Computed values

alpha-Al2O3 (R-3c), vacancy of Al, charge +2, spin 3/2, about C1 symmetry, nucleus: Al with 6 O at 1.82 to 2.00 Å, 3.49 Å from the atom with the most spin
functional: HSE06 hybrid DFT
remark: a lower, rearranged state exists; the state is in doubt; the sign means little, as η is near 1
e²qQ/h of ²⁷Al: -2.84 MHz
asymmetry parameter of the electric-field-gradient (EFG) tensor: 0.95

aluminum nitride, Ge incorporated on the N sublattice (Ge_{N}), charge +2, spin 3/2, about C3v symmetry, nucleus: Al with 4 N at 1.86 to 2.11 Å, 1 Ge at 2.44 Å and 3 Al at 2.61 Å, 2.44 Å from the atom with the most spin
functional: PBEsol on HSE06 geometries
e²qQ/h of ²⁷Al: 12.1 MHz
net spin within the atom's Voronoi cell: 0.074 electrons